Calculated properties

Task: estimate the SevenNet-l3i5 (machine-learned potential) result for rhombohedral Fe4Co3 (space group R3, rhombohedral) (at 2.5 GPa).
Answer: atomic volume 11.5 A^3/atom

Q: What does GGA-PBEsol give for tetragonal Ca2Cd6SiGe (space group P4mm, tetragonal) (-2.4% [001] uniaxial strain)?
A: The atomic volume is 22.8 A^3/atom.